Calculated properties

Calculations on CH₃CH₂O adsorbate on Ru(0001) predosed with 1.3 hfac per square nanometre (1.59 nm² cell, hfac: hexafluoroacetylacetonate) with r²SCAN+rVV10//rev-vdW-DF2 (remark: the same calculation in rev-vdW-DF2 missed its lab check on clean surfaces) yield an energy of formation from CH₄(g), H₂O(g) and H₂(g) of 0.56 eV.

With r²SCAN+rVV10//rev-vdW-DF2, we obtain for atomic H coadsorbed with a pre-existing Si adlayer (12.1 atoms nm⁻²) on Si-terminated tetragonal WSi₂(112) (periodic surface cell of 1.24 square nanometres) (remark: the same calculation in rev-vdW-DF2 missed its lab check on clean surfaces; the surface itself rearranges) a formation energy E_f with respect to gaseous H₂ of -0.42 eV and a ΔΔE_ads vs. clean surface (positive = weaker binding) of 0.27 eV.

With DD-PBE0, we obtain for Cl interstitial defect in a low-density amorphous InGaZnO₄ network (5.24 g cm⁻³) (at a site hosting a chloride anion at q = -1, Cl coordinated to Zn (2.39 Å) and In (2.79 Å), E_F = E_C, ½Cl₂ reference) (remark: a learned potential made the glass; not checked against measurements; one site in one model) a formation energy at charge -1 of -2.06 eV.

Calculations on substitutional N on an O site near the amorphous Al₂O₃/amorphous InGaZnO₄ interface (0.4 Å into the amorphous Al2O3 from interface 2, at a site bonded to 2 Al + 2 In, Fermi level at the VBM of amorphous InGaZnO4, against N2 molecules and O2 molecules) with r²SCAN (remark: one site in one model; includes a wider rearrangement of the stack; not converged with the cell's size; not checked against measurements) yield a formation energy of the defect with charge q = +3 of 2.37 eV.

With HSE06, we obtain for an As vacancy near the interface of Al2O3 on As-terminated GaAs(001) (0.7 Å into the GaAs from interface 1, the upper As-terminated (001) face of GaAs against Al2O3, at a site bonded to 2 Al + 2 Ga, Fermi level at the VBM of GaAs, against grey As) (remark: one site in one model; the defect moves or rebonds away from this site; includes a wider rearrangement of the stack; not checked against measurements) a formation energy of the defect with charge q = +1 of 2.97 eV and a formation energy of the defect with charge q = 0 of 2.95 eV.

With rev-vdW-DF2, we obtain for N adatom on Ir(111) precovered with 5.8 N atoms per nm² (periodic surface cell of 1.03 square nanometres) (remark: this method missed its lab check on clean surfaces) an energy of formation from NH₃(g) and H₂(g) of 1.41 eV and a ΔΔE_ads vs. clean surface (positive = weaker binding) of 0.92 eV.

With HSE06+D3(BJ), we obtain for the S_O defect near the amorphous HfO₂/1L WS₂ interface (3.0 Å into the amorphous HfO2 from interface 1, at a site bonded to 3 Hf, Fermi level at the VBM of monolayer WS2, against orthorhombic S8 and O2 molecules) (remark: one site in one model; includes a wider rearrangement of the stack; not converged with the cell's size; not checked against measurements) a formation energy of the defect with charge q = +4 of 0.08 eV, a formation energy of the defect with charge q = +3 of 1.93 eV and a formation energy of the defect with charge q = +2 of 2.04 eV.

With r²SCAN+rVV10//rev-vdW-DF2, we obtain for SiH2CH3 adsorbed on Co/Si-terminated CoSi(100) precovered with 1.9 (Cp) per nm² (1.56 nm² cell) (remark: the same calculation in rev-vdW-DF2 missed its lab check on clean surfaces; the slab's lower magnetic state isn't used) an energy of formation from CH₄(g), SiH₄(g) and H₂(g) of -1.25 eV.

With optB88-vdW//rev-vdW-DF2, we obtain for SiH₂CH₃ adsorbed on the Cl-precovered (6.9 nm⁻²), Ni/Si-terminated NiSi(111) surface (periodic surface cell of 1.16 square nanometres) (remark: the same calculation in rev-vdW-DF2 missed its lab check on clean surfaces) an energy of formation from CH₄(g), SiH₄(g) and H₂(g) of -0.34 eV and a ΔΔE_ads vs. clean surface (positive = weaker binding) of 0.41 eV.

Calculations on a near-interface oxygen interstitial in a-Al₂O₃/bixbyite-In₂O₃(001) (5.0 Å into the amorphous Al2O3 from interface 1, bonded to 2 Al + 1 O at charge 0, bonded to 3 Al at charge -2, Fermi level at the VBM of bixbyite In2O3, against O2 molecules) with r²SCAN (remark: one site in one model; its depth differs with its charge; not checked against measurements) yield a formation energy of the defect with charge q = -1 of 2.44 eV and a formation energy of the defect with charge q = -2 of 3.60 eV.

Calculations on the cyclo-CCH₂CH₂CHCHCH₂CHCH adsorption structure on Rh(100) with r²SCAN+rVV10//rev-vdW-DF2 (remark: the same calculation in rev-vdW-DF2 missed its lab check) yield an energy of formation from CH₄(g) and H₂(g) of 6.48 eV.

With HISS, we obtain for V_Si near the interface of HfO₂-capped SiO₂ on Si₀.₅Ge₀.₅(001) strained to Si (7.4 Å into the Si0.5Ge0.5 from interface 1, the upper (001) face of Si0.5Ge0.5 against SiO2, at a site bonded to 4 Si, Fermi level at the VBM of Si0.5Ge0.5, against Si) (remark: one site in one model; the defect moves or rebonds away from this site; its rebonding leaves an atom further out short of a bond; not converged with the cell's size; not checked against measurements) a formation energy of the defect with charge q = +1 of 3.32 eV.

With r²SCAN+rVV10//rev-vdW-DF2, we obtain for AlH(CH3) adsorbed on Al-terminated γ-TiAl(110) precovered with 17.5 Al per nm² (periodic surface cell of 1.37 square nanometres) (remark: the same calculation in rev-vdW-DF2 missed its lab check on clean surfaces; the slab's lower magnetic state isn't used) a formation energy relative to Al(s) and CH₄(g) of 0.15 eV and a ΔΔE_ads vs. clean surface (positive = weaker binding) of 0.52 eV.

Calculations on Si(CH₃)₂ on η2-CuAl(001), Al/Cu termination, axes chosen so that b < c < a with r²SCAN+rVV10//rev-vdW-DF2 (remark: the same calculation in rev-vdW-DF2 missed its lab check) yield an energy of formation from CH₄(g), SiH₄(g) and H₂(g) of 0.29 eV.

Calculations on interstitial O near the interface of Si2N2O on Si(001) (1.8 Å into the Si from interface 2, bonded to 2 Si at charge 0, bonded to 2 Si at charge -2, Fermi level at the VBM of Si, against O2 molecules) with HISS (remark: one site in one model; not checked against measurements) yield a formation energy of the defect with charge q = 0 of -4.01 eV, a formation energy of the defect with charge q = -1 of 0.36 eV and a formation energy of the defect with charge q = -2 of 1.26 eV.

With rev-vdW-DF2, we obtain for PF₂ adsorbate on Ni₂Al₃(101̄1), Al-terminated (remark: this method missed its lab check; some starts fell apart, so it may be short-lived) an energy of formation from HF(g), PH₃(g) and H₂(g) of -1.89 eV.